[ωB97M-V//r²SCAN+rVV10] AlMe2(OiPr) adsorbed on Si(100)-(2×1), with one F on each dimer atom, coverage 0.85 per nm², intact (remark: not checked against measurements; counts from the monomer, though the vapour can be largely dimers; at best metastable, as a reacted form is lower in r2SCAN+rVV10): ΔE_ads (negative means binding) = -1.35 eV
[rev-vdW-DF2] MeSH adsorbed on W(110), with half a layer of O in threefold hollows (2×1), molecular adsorption, coverage 0.88 nm⁻² (remark: not checked against measurements; at best metastable, as a reacted form is lower in r2SCAN+rVV10): ΔE_ads (negative means binding) = -1.01 eV
[rev-vdW-DF2//r²SCAN+rVV10] SiH2(NEt2)2 adsorbed on amorphous SiO2 with 4.1 OH per nm², coverage 0.69 per nm², intact (remark: the same calculation in r2SCAN+rVV10 missed its lab check; one small patch, and a learned potential made the glass; the surface is metastable, as it has a lower form): ΔE_ads (negative means binding) = -1.09 eV
[RPBE//rev-vdW-DF2] BH₃ on the (110) surface of molybdenum precovered with 8.0 oxygen atoms per nm², surface cell area 1.12 nm² (remark: the same calculation in rev-vdW-DF2 missed its lab check on clean surfaces; the layer rearranges into a higher form than its reference, and a lower one may exist): binding energy to the surface (negative if bound) = -1.43 eV, weakening of adsorption relative to the clean surface (positive if weaker) = 1.01 eV
[RPBE-D3//r²SCAN+rVV10] adsorbed TiI₄ on unpassivated Ge(100) with a p(2×2) buckled-dimer reconstruction, molecular adsorption, coverage 0.78 nm⁻² (remark: the same calculation in r2SCAN+rVV10 missed its lab check; the gap nearly closes, so it's sensitive to the cell and method): ΔE_ads (negative means binding) = -1.68 eV
[RPBE-D3//r²SCAN+rVV10] AlCl₃ adsorbed at the fluorinated (0001) face of α-Al₂O₃, 15.3 bridging F per square nanometre, molecular adsorption, coverage 0.73 nm⁻² (remark: not checked against measurements; counts from the monomer, though the vapour can be largely dimers): ΔE_ads (negative means binding) = -0.31 eV
[ωB97M-V//r²SCAN+rVV10] RuCp2 adsorbed on amorphous HfO2 with 6.7 OH per nm², molecular adsorption, coverage 0.84 nm⁻² (remark: not checked against measurements; one small patch, and a learned potential made the glass): ΔE_ads (negative means binding) = -1.14 eV
[RPBE-D3//r²SCAN+rVV10] (CH3)2AlCl adsorbed on unterminated GaN(101̄0), molecular adsorption, coverage 1.01 nm⁻² (remark: not checked against measurements; counts from the monomer, though the vapour can be largely dimers; at best metastable, as a reacted form is lower in r2SCAN+rVV10): ΔE_ads (negative means binding) = -2.57 eV
[ωB97M-V//r²SCAN+rVV10] SiMe3(NMe2) adsorbed on fluorinated bixbyite Y2O3(111), with 3.1 bridging F per nm², coverage 0.52 per nm², intact (remark: not checked against measurements): ΔE_ads (negative means binding) = -1.28 eV
[RPBE//rev-vdW-DF2] H2 adsorbed on Ru(0001) precovered with 1.3 (EtCp) per nm², 1.59 nm² cell (remark: the same calculation in rev-vdW-DF2 missed its lab check on clean surfaces; an adsorbed state may be short-lived): binding energy to the surface (negative if bound) = -0.26 eV
[r²SCAN+rVV10] trifluoroacetylacetone (enol) adsorbed on Ir(111), with a quarter layer of O in fcc hollows (2×2), molecular adsorption, coverage 0.98 nm⁻² (remark: not checked against measurements; a bond of the surface opens): ΔE_ads (negative means binding) = -2.05 eV
[r²SCAN+rVV10//rev-vdW-DF2] SiCl3F adsorbed on Si-terminated CoSi2(111) (remark: the same calculation in rev-vdW-DF2 missed its lab check): binding energy to the surface (negative if bound) = -0.40 eV, energy of formation from HF(g), SiH₄(g), HCl(g) and H₂(g) = -4.27 eV
[r²SCAN+rVV10 in VASP] CpH adsorbed on bare Cu(111), molecular adsorption, coverage 1.14 nm⁻² (remark: this method missed its lab check): ΔE_ads (negative means binding) = -0.94 eV
[RPBE-D3//r²SCAN+rVV10] HfCl4 adsorbed on hydroxylated MgO(111), with 13.1 bridging OH per nm², coverage 1.09 per nm², intact (remark: not checked against measurements): ΔE_ads (negative means binding) = -2.28 eV
[r²SCAN+rVV10//rev-vdW-DF2] CpH adsorbed on Co/Si-terminated CoSi(100) (remark: the same calculation in rev-vdW-DF2 missed its lab check; the slab's lower magnetic state isn't used): binding energy to the surface (negative if bound) = -1.76 eV, formation energy (reference species: CH₄(g), H₂(g)) = 5.00 eV
[rev-vdW-DF2] AlCl₂I on Al/Rh-terminated RhAl(110) (remark: this method missed its lab check; a pose with a barely broken bond is lower; some starts fell apart, so it may be short-lived): binding energy to the surface (negative if bound) = -2.41 eV, E_f (vs. Al(s), HCl(g), HI(g), H₂(g)) = -5.31 eV
[ωB97M-V//r²SCAN+rVV10] adsorbed NH₃ on clean AlN(101̄0), molecular adsorption, coverage 1.08 nm⁻² (remark: not checked against measurements): ΔE_ads (negative means binding) = -1.88 eV
[HSE06-D3//r²SCAN+rVV10] atomic Cl on rutile TiO₂(110) with no coadsorbates, 0.87/nm² coverage (remark: not checked against measurements; the program warned about an electronic state; a self-trapped state could be lower; the gap nearly closes, so it's sensitive to the cell and method; depends on the slab's thickness; a bond of the surface opens): ΔE_ads (negative means binding) = -0.12 eV, ΔE_ads relative to ½ Cl₂(g) = 1.19 eV
[rev-vdW-DF2] Al(CH₃)F₂(ads) on Rh(211) (remark: this method missed its lab check; some starts fell apart, so it may be short-lived): binding energy to the surface (negative if bound) = -1.86 eV, E_f (vs. Al(s), CH₄(g), HF(g), H₂(g)) = -3.92 eV
[ωB97M-V//r²SCAN+rVV10] ZrCp(NMe2)3 adsorbed on β-Si3N4(0001) with 6.0 F and 6.0 NH per nm², molecular adsorption, coverage 0.67 nm⁻² (remark: not checked against measurements): ΔE_ads (negative means binding) = -0.80 eV
[r²SCAN+rVV10] PH3 adsorbed on amorphous InGaZnO4 with 6.9 OH per nm², coverage 0.86 per nm², intact (remark: not checked against measurements; one small patch, and a learned potential made the glass; the surface is metastable, as it has a lower form): ΔE_ads (negative means binding) = -0.50 eV
[optB88-vdW//rev-vdW-DF2] SiHCl₃/C54-TiSi₂(111) (Si-terminated, Si precoverage 8.8 nm⁻²), surface cell area 1.36 nm² (remark: the same calculation in rev-vdW-DF2 missed its lab check on clean surfaces): binding energy to the surface (negative if bound) = -0.48 eV
[RPBE//rev-vdW-DF2] CO/NiSi(010) (Ni/Si-terminated, axis convention b < a < c) (remark: the same calculation in rev-vdW-DF2 missed its lab check): binding energy to the surface (negative if bound) = -0.86 eV, formation energy w.r.t. CH₄(g) + H₂O(g) + H₂(g) = 1.85 eV
[RPBE] CO/NH-terminated TiN(111), NH filling the next N layer, molecular adsorption, coverage 1.08 nm⁻² (remark: not checked against measurements; an idealized termination; a bond of the surface opens): ΔE_ads (negative means binding) = -0.24 eV